Simulation summary

Formula, Theory, Remark, Energy of Cr in the substitutional position above its ground-state configuration there [eV], "Relative energy of the substitutional Cr–vacancy pair on Au sites, referenced to the most stable Cr state there [eV]", Energy difference between the Cr interstitial or interstitialcy and the most stable state of Cr there [eV]
Cr diffusion along the Σ7 (321)[-111] symmetric tilt grain boundary in fcc Au, r²SCAN, this method missed its lab check, 0.00, 0.32, 0.65